According to r2SCAN+D4, a neutral Si vacancy in trigonal BaSi2 [P-3m1] (54-atom cell, Si-rich) (remark: doubtful: it includes the strain energy of another functional's geometry) has a defect formation energy of 1.0 eV. At the r2SCAN+D3(BJ)-ATM level, Cu_Ag (next to 12 Ag) in Ag3Al4 [No. 139] (substituted fraction x = 1/15) shows a DOS within ~0.4 eV of EF of 0.286 states/eV per atom. At the DFT (LDA) level, ordered Mg0.5Cd0.5GeAs2 [No. 82] shows a Debye temperature from elastic wave velocities of 271.2 K. According to r2SCAN+D4, a (10-10) slab of hexagonal diamond (C) (d_slab = 8.7 Å, hydrogen termination) has an ionisation energy of 3.1 eV. According to DFT (LDA), a (100) slab of IrSbTe [No. 29] (d_slab = 12.8 Å) (remark: doubtful: it includes the strain energy of another functional's geometry) has a surface energy per unit area of 1.3 J/m². According to DFT (PBE), a 2D slab of NiO has an electron work function of 4.9 eV. According to DFT (PBE), Pb substituting for V in Zr3VN4 [P4/mmm] (1 in 4) (remark: doubtful) has a total spin magnetic moment of the cell of 1.627 μB. According to MACE-MPA-0+D3(BJ) (machine-learned potential), a sheet of WMoTeSe3 has an E_mix (reference: WMoSe4 and WMoTe4 sheets of the same type) of 4.534 meV/atom. According to DFT (PBEsol), W_Mo in double perovskite Sr2ZnMoO6 [No. 87] (substituted fraction x = 1/4) has an energy of substitution of -1.0 eV. As measured, ZnSe (phase not stated) has an ionisation energy of 6.82 eV (photothreshold). According to revPBE+D3(BJ), a (11-20) slab of wurtzite ZnSe (d_slab = 10.1 Å) has an ionisation energy of 5.7 eV. According to hybrid DFT (HSE06), a (11-20) slab of CdInAlO4 [No. 160] (d_slab = 5.0 Å) has a computed direct band gap of 2.242 eV. According to rev-vdW-DF2, LaSn2Pb [P4/mmm] has a DOS within ~0.4 eV of EF of 0.537 states/eV per atom, a GH of 21.27 GPa, an E_Hill of 55.92 GPa, a maximum zone-centre phonon frequency ω_max of the modelled cell of 127.7 cm-1, an energy of mixing ΔE_mix (reference states: LaPb3 and LaSn3, both in space group Pm-3m) of 2.642 meV/atom and a Poisson's ratio νH in the Hill approximation of 0.315.